## Ru [#194], interstitial N paired with Cl sitting off-centre in the Ru vacancy, 96-site supercell
RPBE on rescaled r2SCAN geometries results
remark: not checked against measurements; may include binding to the vacancy beside Cl; the interaction reaches far, so further shells and periodic images may matter; only an order of magnitude, with no vibrational entropy
log₁₀ K_eq for the pairing reaction X + Y ⇌ XY at 100 °C (dilute limit, concentrations normalized per host atom): 13.6
log₁₀ K_eq for the pairing reaction X + Y ⇌ XY at 400 °C (dilute limit, concentrations normalized per host atom): 7.8